Calculated properties

r2SCAN+U shifted to the HSE06 gap run on RaMn(PO4)2 (C2/m) finished: index of refraction at 38° to the a-axis for a wavelength of 589 nm = 1.91, refractive index for 589 nm light polarised at an angle of 45° to the b-axis = 1.97, index of refraction at 589 nm along another principal axis inclined at 45° to b = 1.97
r2SCAN run on Pt2BaSb2 (C2/m) finished: interband part of Im ε(ω) at a photon energy of 0.5 eV = 48, interband part of Im ε(ω) at a photon energy of 0.75 eV = 30, interband part of Im ε(ω) at a photon energy of 1 eV = 27, interband part of Im ε(ω) at a photon energy of 1.25 eV = 25, interband part of Im ε(ω) at a photon energy of 1.5 eV = 17, interband part of Im ε(ω) at a photon energy of 2 eV = 11
r2SCAN run on TiZrCS (P-3m1) finished: real part of the relative permittivity at 633 nm = 0.33, imaginary permittivity ε″ at 633 nm = 13
HSE06 run on IrSbS4 (C2/m) finished: calculated minimum direct band gap = 2.10 eV, calculated SOC-corrected band gap = 1.77 eV, calculated minimum vertical band gap in the presence of SOC = 2.11 eV